Computed values

SrCaIrPtSn4 in Amm2 / r2SCAN meta-GGA / lattice constant a 7.646 Å / b 4.372 Å / cell length c 11.31 Å / ρ 8.696 g/cm³ / mean nearest-neighbour (NN) spacing 2.844 Å / shortest Sr–neighbor distance in the first coordination shell 3.130 Å
MoReTe$_{4}$ in P-6m2, at p = 4 GPa / r2SCAN+rVV10 / lattice constant a 3.539 Å / cell length c 13.23 Å / ρ 9.173 g/cm³ / mean nearest-neighbour (NN) spacing 2.688 Å / shortest Re–neighbor distance in the first coordination shell 2.664 Å / longest center-to-vertex distance in the Re coordination polyhedron 2.664 Å